optB88-vdW//rev-vdW-DF2 gives the reaction Al(C2H5)2(acac)* → Al(C2H5)(acac)* + C2H5* on Al-terminated RuAl(100) (acac: acetylacetonate) (remark: this method puts whole depositions too far uphill) a ΔE_rxn (species adsorbed separately) of -0.10 eV. DFT-HSE06 predicts that the N_O defect in amorphous InGaZnO4 with a low mass density of 5.53 g cm⁻³ (at an O site originally bonded to Ga at 1.88 Å, Zn at 1.99 Å, Ga at 2.02 Å, In at 2.31 Å) (remark: a learned potential made the glass; not checked against measurements, and a related check on crystals missed; a single hole may be bound too weakly; one site in one model) has a donor ionization energy (1+/0) of 0.22 eV, a (0/1-) defect level below the bottom of the conduction band of 1.36 eV, a (1+/0) defect level above the top of the valence band of 2.29 eV and an acceptor ionization energy (0/1-) of 1.15 eV. DFT-HSE06 gives wurtzite AlN with Zn on 25% of the cation sites and Hf on 25% of the cation sites (stress-free, one quasi-random Al24Zn12Hf12N48 cell, single domain) (remark: not checked against measurements) a second-order elastic constant C11 of 282 GPa, a second-order elastic constant C12 of 139 GPa, a second-order elastic constant C13 of 124 GPa, a second-order elastic constant C33 of 194 GPa and a second-order elastic constant C44 of 89 GPa. DFT-r2SCAN predicts that F_i in MoSi2 [I4/mmm, #139] (remark: not checked against measurements) has a relative formation energy of F (most stable site = 0) under extreme Mo-rich conditions, at which a native defect forms at no energy cost of 3.45 eV, a relative formation energy of F (most stable site = 0) under extreme Si-rich conditions, at which a native defect forms at no energy cost of 4.28 eV and a formation energy relative to the most stable F site, at the midpoint of the chemical potential range of 1.97 eV. r2SCAN + a Boltzmann size-effect model predicts that Ca2MgPd2 [Immm] ((001) top surface, current in that plane and perpendicular to [100], single crystal with fully diffuse surfaces) (remark: not checked against measurements; its bulk resistivity comes from a calculation that missed its lab check) has a square-wire resistivity at 295 K and 5 nm linewidth of 27.9 μΩ·cm, a square-wire resistivity at 295 K and 10 nm linewidth of 17.8 μΩ·cm and a square-wire resistivity at 295 K and 20 nm linewidth of 12.4 μΩ·cm. DFT-r2SCAN gives an O atom (of a hydroxyl; neighbours In at 2.24 Å (which has 6 O), In at 2.26 Å (6 O), In at 2.27 Å (6 O); H at 0.996 Å; 1.0 Å from the defect) at interstitial H (charge -1; as a hydroxyl; nearest metals In at 2.9 Å, In at 2.9 Å, In at 2.9 Å, In at 3.0 Å and In at 3.0 Å) in In2O3 in the amorphous state (remark: not checked against measurements; a learned potential made the glass; it may ionize in a larger cell; metals trap two of the electrons, and in HSE06 such forms are almost never as stable as charge +1; includes a lasting rearrangement of the glass; without the cell's charged background, about 0.2 eV higher per unit of positive charge; with the core hole its sign may differ) an initial-state ΔBE(O 1s) vs. the O mean in the defect-free film of 1.14 eV and an O 1s binding energy shift without final-state effects, relative to the same atom in the absence of the defect of 1.34 eV. ωB97M-V//ωB97X-D3(BJ) predicts that the gas-phase dissociation HfCp(NH2)3⁺ → HfCp(NH2)2⁺ + NH2 (remark: not checked against measurements) has a dissociation energy at 0 K of 1.98 eV. r2SCAN+rVV10 on r2SCAN geometries predicts that an extra Sb atom in amorphous Si3N4 (charge +1, Fermi level at mid-gap, mean over cells' lowest sites) (remark: not checked against measurements; a learned potential made the glass; the guest binds to a flaw of the glass in some cells) has an E_sol (ref. bulk Sb) of 3.21 eV and an E_sol (ref. free Sb atom) of 0.42 eV. LAK on r2SCAN geometries gives an O atom (bonded to 1 In, 1 Ga and 1 Zn; 3.79 Å from the defect) at interstitial H (charge -1; as H on metal; nearest metals Ga at 1.6 Å, Ga at 2.0 Å, Zn at 2.6 Å, Zn at 3.1 Å and In at 3.3 Å) in amorphous In-Ga-Zn oxide (In:Ga:Zn = 2:1:3) (remark: such values missed their lab check; a learned potential made the glass; usually not the lowest form at this charge) a ¹⁷O NMR quadrupolar coupling parameter C_Q of 4.50 MHz. r2SCAN on r2SCAN+rVV10 geometries gives a Hf atom (bonded to 4 Cl, and to 2 F of the surface) of intact adsorbed HfCl4 on AlN (0001) face with adsorbed fluorine (F/top-layer Al atomic ratio = 0.75) (coverage 1.00 per nm²) (remark: the slab has an unscreened polarization field; a bond of the surface opens) a net Bader charge of the hafnium atom in the ground state of 2.50 e, a Bader atomic charge q(Hf) in the core-hole final state, hole charge counted of 2.53 e and a ΔN_Bader of the adsorbate (core-hole state minus ground state, overestimates charge transfer) of 0.21. ωB97M-V//ωB97X-D3(BJ) predicts that gaseous Mo(NtBu)2F2 (name: bis(tert-butylimido)difluoromolybdenum) (remark: not checked against measurements) has an ionisation energy (vertical) of 8.95 eV, an adiabatic IE of 8.23 eV, a VEA of 0.22 eV, an adiabatic electron affinity of 1.30 eV and a vertical detachment energy of the anion of 2.01 eV. PBE0-D3(BJ)/SMD//B3LYP-D4 with 12 explicit outer waters gives the displacement of 2 H2O from [Ni(H2O)6]²⁺(aq) by C2H6O7P2²⁻(aq) to form [Ni(C2H6O7P2)(H2O)4](aq) (ligand, in any protonation state: 1-hydroxyethane-1,1-diphosphonate) (remark: the same calculation in ωB97M-V/SMD missed its lab check; the method's mean absolute error on like measurements is 2.2 log units) a log10 of the complex formation constant at 25 °C of 10.4.